First-principles data

1. K2Fe(AsO4)2 in P-3: HSE calculated band gap 1.7 eV